formula; symmetry; case; functional; remark; result
Sc5SiS4; I4/m, No. 87; substitutional nickel impurity at the silicon site, 1 of 4 replaced; r2SCAN meta-GGA; -; "lattice constant a 8.319 Å; lattice constant c 5.258 Å; mean distance from the doped site to its 6 nearest neighbours 2.518 Å; change in volume per atom -0.559 %"
intermetallic Ni8Al; I4/mmm, No. 139; (001) surface, thickness t = 5.2 Å; DFT-LDA; -; work function 4.86 eV
BaGaAl; P-6m2; -; HSE06 hybrid DFT; -; computed band gap 0.00 eV
ordered Mg0.5Hg0.5Te; I-42d, No. 122; (110) surface, thickness t = 11.4 Å; N12; -; surface energy 0.17 J/m²
K6Na6BiSb3; Cm; -; DFT (PBEsol); doubtful: the gap is so narrow that the bands may be inverted; hole mass (harmonic mean over directions) 0.309 m_e
vanadium gallium carbide (V4GaC3); P6_3/mmc, No. 194; -; r2SCAN meta-GGA; -; "lattice constant a 2.916 Å; lattice constant c 22.45 Å"
hafnium germanide (Hf2Ge); I4/mcm, No. 140; substitutional lanthanum impurity at the hafnium site, 1 of 16 replaced; vdW-DF3-opt2; doubtful: it includes the strain energy of another functional's geometry; substitution energy 1.61 eV
intermetallic MoPtPdNi; P4mm, No. 99; -; DFT (PBEsol); -; bulk modulus 250 GPa
scandium hafnium nitride (Sc2Hf3N4); P-3m1, No. 164; (10-10) surface, thickness t = 11.0 Å; PET-MAD-S 1.6 (machine-learned potential); -; surface energy 2.84 J/m²
titanium ruthenium germanide (TiRu4Ge3); I4/mmm, No. 139; substitutional scandium impurity at the titanium site, 1 of 4 replaced; vdW-DF3-opt2; -; density of states within about 0.4 eV of the Fermi level 0.218 states/eV per atom
titanium vanadium oxide (TiVO3); R-3, No. 148; -; r2SCAN+rVV10; -; "computed widest gap near the Fermi level 0.560 eV; computed gap between filled and empty levels 0.560 eV"
Al6PAs4Sb; Pm, No. 6; substitutional germanium impurity at the antimony site, 1 of 4 replaced; MACE-MPA-0 (machine-learned potential); -; substitution energy 0.59 eV
D019 Ir3Mo; -; -; DFT (PBEsol); -; density of states within about 0.4 eV of the Fermi level 0.627 states/eV per atom
hafnium cobalt silicide (HfCoSi); I4/mmm, No. 139; (100) surface, thickness t = 9.2 Å; HISS; -; computed band gap 0.00 eV
intermetallic Ba8Ca; I4/mmm, No. 139; -; DFT (PBEsol); -; "density of states within about 0.2 eV of the Fermi level 1.648 states/eV per atom; elastic constant C11 21.02 GPa; elastic constant C12 -2.30 GPa; elastic constant C13 7.84 GPa; elastic constant C33 11.86 GPa; elastic constant C44 9.99 GPa"
Zr3CAs; Cmcm, No. 63; -; r2SCAN meta-GGA; -; density of states within about 0.4 eV of the Fermi level 0.398 states/eV per atom